According to r2SCAN+U+rVV10, Sr₂CrCl₆ [P2₁/c] has a mean Bader charge on strontium atoms of 1.65 e, a mean Bader charge on chromium atoms of 1.37 e and a mean Bader charge on chlorine atoms of -0.78 e.

At the r2SCAN+rVV10 level, Rb₂KAsBr₆ [Fm3̄m] shows a mean Bader charge on rubidium atoms of 0.90 e, a mean Bader charge on potassium atoms of 0.81 e, a mean Bader charge on arsenic atoms of 1.11 e and a mean Bader charge on bromine atoms of -0.62 e.

According to r2SCAN+rVV10, K₂BaSnSb₂ [Pmc2₁] has a mean Bader charge on potassium atoms of 0.74 e, a mean Bader charge on barium atoms of 1.26 e, a mean Bader charge on tin atoms of -0.11 e and a mean Bader charge on antimony atoms of -1.32 e.

At the r2SCAN level, Sc₅Zn₄Al [P4/mmm] shows a mean Bader charge on scandium atoms of 1.42 e, a mean Bader charge on zinc atoms of -1.43 e and a mean Bader charge on aluminum atoms of -1.37 e.

At the r2SCAN level, CaIrZnSn [Cmc2₁] shows a mean Bader charge on calcium atoms of 1.39 e, a mean Bader charge on iridium atoms of -1.53 e, a mean Bader charge on zinc atoms of 0.13 e and a mean Bader charge on tin atoms of 0.01 e.

At the r2SCAN level, Pa₂MgSb₂N₂ [C2/m] shows a mean Bader charge on protactinium atoms of 2.18 e, a mean Bader charge on magnesium atoms of 1.67 e, a mean Bader charge on antimony atoms of -1.34 e and a mean Bader charge on nitrogen atoms of -1.68 e.

According to r2SCAN+rVV10, TiOF₂ [C222₁] has a mean Bader charge on titanium atoms of 2.44 e, a mean Bader charge on oxygen atoms of -1.01 e and a mean Bader charge on fluorine atoms of -0.71 e.

According to r2SCAN+rVV10, Rb6I3BrCl2 [C2/m] has a mean Bader charge on rubidium atoms of 0.83 e, a mean Bader charge on iodine atoms of -0.81 e, a mean Bader charge on bromine atoms of -0.84 e and a mean Bader charge on chlorine atoms of -0.86 e.

According to r2SCAN+rVV10, In₃AsTe₃ [Cm] has a mean Bader charge on indium atoms of 0.80 e, a mean Bader charge on arsenic atoms of -0.81 e and a mean Bader charge on tellurium atoms of -0.53 e.

At the r2SCAN level, CuAu₆Zn₈ [R3̄] shows a mean Bader charge on copper atoms of 0.30 e, a mean Bader charge on gold atoms of -0.78 e and a mean Bader charge on zinc atoms of 0.55 e.

At the r2SCAN+rVV10 level, YScH₂Br₄ [P6̄m2] shows a mean Bader charge on yttrium atoms of 1.98 e, a mean Bader charge on scandium atoms of 1.86 e, a mean Bader charge on hydrogen atoms of -0.61 e and a mean Bader charge on bromine atoms of -0.65 e.

According to r2SCAN, SrCd₂Ga₂ [I4/mmm] has a mean Bader charge on strontium atoms of 1.39 e, a mean Bader charge on cadmium atoms of -0.18 e and a mean Bader charge on gallium atoms of -0.51 e.

According to r2SCAN, Na2Mg(PO4)F [Pbcn] has a mean Bader charge on sodium atoms of 0.89 e, a mean Bader charge on magnesium atoms of 1.78 e, a mean Bader charge on phosphorus atoms of 3.88 e, a mean Bader charge on oxygen atoms of -1.63 e and a mean Bader charge on fluorine atoms of -0.90 e.

According to r2SCAN, Ca₃In₃Ga₈ [Immm] has a mean Bader charge on calcium atoms of 1.37 e, a mean Bader charge on indium atoms of -0.21 e and a mean Bader charge on gallium atoms of -0.44 e.

At the r2SCAN level, Heusler YPd₂Sb shows a mean Bader charge on yttrium atoms of 1.72 e, a mean Bader charge on palladium atoms of -0.72 e and a mean Bader charge on antimony atoms of -0.29 e.

According to r2SCAN, LaCu2SnSb [P4/nmm] has a mean Bader charge on lanthanum atoms of 1.54 e, a mean Bader charge on copper atoms of -0.25 e, a mean Bader charge on tin atoms of -0.27 e and a mean Bader charge on antimony atoms of -0.77 e.

At the r2SCAN level, GdPd₃As₂ [C2/m] shows a mean Bader charge on gadolinium atoms of 1.70 e, a mean Bader charge on palladium atoms of -0.30 e and a mean Bader charge on arsenic atoms of -0.40 e.

According to r2SCAN, Sr₃Ir₂O₇ [P2/c] has a mean Bader charge on strontium atoms of 1.61 e, a mean Bader charge on iridium atoms of 1.73 e and a mean Bader charge on oxygen atoms of -1.18 e.

At the r2SCAN level, RbTlMgF₆ [Imma] shows a mean Bader charge on rubidium atoms of 0.94 e, a mean Bader charge on thallium atoms of 1.95 e, a mean Bader charge on magnesium atoms of 1.79 e and a mean Bader charge on fluorine atoms of -0.78 e.

At the r2SCAN level, zircon-type LuVO4 [I41/amd] shows a mean Bader charge on lutetium atoms of 2.29 e, a mean Bader charge on vanadium atoms of 2.27 e and a mean Bader charge on oxygen atoms of -1.14 e.

According to r2SCAN, PtCuAu₂ [P4/mmm] has a mean Bader charge on platinum atoms of -0.25 e, a mean Bader charge on copper atoms of 0.47 e and a mean Bader charge on gold atoms of -0.11 e.

At the r2SCAN level, Ba₂SrF₆ [Immm] shows a mean Bader charge on barium atoms of 1.71 e, a mean Bader charge on strontium atoms of 1.73 e and a mean Bader charge on fluorine atoms of -0.86 e.

At the r2SCAN+rVV10 level, C₁₀H₈Cl₂N₂S₂Si [P1̄] shows a mean Bader charge on nitrogen atoms of -1.52 e, a mean Bader charge on hydrogen atoms of 0.11 e, a mean Bader charge on silicon atoms of 2.90 e, a mean Bader charge on carbon atoms of 0.16 e, a mean Bader charge on sulfur atoms of -0.37 e and a mean Bader charge on chlorine atoms of -0.77 e.

According to r2SCAN+rVV10, LiBaLaTe₃ [Cmcm] has a mean Bader charge on lithium atoms of 0.87 e, a mean Bader charge on barium atoms of 1.44 e, a mean Bader charge on lanthanum atoms of 1.74 e and a mean Bader charge on tellurium atoms of -1.35 e.

At the r2SCAN level, RuRh3Ga4 [P4/mmm] shows a mean Bader charge on ruthenium atoms of -0.60 e, a mean Bader charge on rhodium atoms of -0.68 e and a mean Bader charge on gallium atoms of 0.66 e.

According to r2SCAN+U, Cs₃Zn₂CoF₉ [R3̄m] has a mean Bader charge on cesium atoms of 0.92 e, a mean Bader charge on zinc atoms of 1.50 e, a mean Bader charge on cobalt atoms of 1.50 e and a mean Bader charge on fluorine atoms of -0.81 e.

At the r2SCAN level, LaYRuCu [F-43m] shows a mean Bader charge on lanthanum atoms of 1.18 e, a mean Bader charge on yttrium atoms of 1.52 e, a mean Bader charge on ruthenium atoms of -1.77 e and a mean Bader charge on copper atoms of -0.92 e.

At the r2SCAN level, La₃IrAl₃Si₂ [P6̄2m] shows a mean Bader charge on lanthanum atoms of 1.37 e, a mean Bader charge on iridium atoms of -3.67 e, a mean Bader charge on aluminum atoms of 1.05 e and a mean Bader charge on silicon atoms of -1.80 e.

According to r2SCAN, Sr₂Zn₃Si [Fmmm] has a mean Bader charge on strontium atoms of 1.36 e, a mean Bader charge on zinc atoms of -0.53 e and a mean Bader charge on silicon atoms of -1.15 e.

According to r2SCAN, SrLaZn₄ [Imm2] has a mean Bader charge on strontium atoms of 1.30 e, a mean Bader charge on lanthanum atoms of 1.33 e and a mean Bader charge on zinc atoms of -0.66 e.

According to r2SCAN, ThPtAs [P3m1] has a mean Bader charge on thorium atoms of 1.96 e, a mean Bader charge on platinum atoms of -1.30 e and a mean Bader charge on arsenic atoms of -0.66 e.

According to r2SCAN+rVV10, FrAcSe₂ [R3̄m] has a mean Bader charge on francium atoms of 0.78 e, a mean Bader charge on actinium atoms of 2.01 e and a mean Bader charge on selenium atoms of -1.40 e.